Computed values

crystal; space group; theory; remark; shear modulus (Hill average) [GPa]; Young's modulus (Hill average) [GPa]; elastic constant C11 [GPa]; elastic constant C12 [GPa]; elastic constant C13 [GPa]; elastic constant C33 [GPa]
BInNP; P-6m2, no. 187; PBE+D3(BJ); doubtful; 22.55; 60.93; 285.7; 208.7; 0.35; 25.73